Formula; System; Theory; Remark; Bond-projected interatomic force constant in Cartesian coordinates [eV/Å²]
pristine Ir(111); band of the symmetric C-H stretch of CH2 bonded to C and Zn (one mode per cell) at the reacting site before the step ZnEt* → Zn* + Et* (earlier: ZnEt2 dissociates at its bond to Et), in-plane cell area of 1.0 nm²; r²SCAN+rVV10; noisy force constants; 29.6